PdV4(130) slab [#87]
functional: r2SCAN+rVV10
specific surface energy: 2.92 J/m2

Fe4LuSi2(121) slab [#58]
functional: r²SCAN
work function Φ: 4.17 eV

IrMn3 [#63]
functional: r²SCAN
G-modulus: 76 GPa
elastic modulus: 194 GPa

MnCr3V12Ta4B16 [#87]
functional: r²SCAN
remark: the magnetic order is undecided
site magnetic moment (max.): 1.18 Bohr magnetons
saturation magnetic polarisation J_s: 0.02 T
magnitude of the spin polarization at the Fermi level: 12 %
magnetic energy difference ΔE = E_other − E_FM (lowest-energy other order): -3 meV per magnetic atom

4H-germanium(11-23) slab
functional: r²SCAN
specific surface energy: 1.18 J/m2
expt.: Ge (Fd-3m): surface energy 1.06 J/m² ({111} implied)

P4S5 [P21]
functional: r2SCAN+rVV10
calculated band-gap energy: 2.50 eV

Nb6C [C2/m]
functional: r²SCAN
heat of formation: -0.14 eV per atom

Y2Fe2C2H [#47]
functional: r²SCAN
calculated density: 5.52 g/cm^3
cohesive energy: 5.33 eV per atom
electronic density of states at the Fermi level N(E_F): 0.244 per eV per atom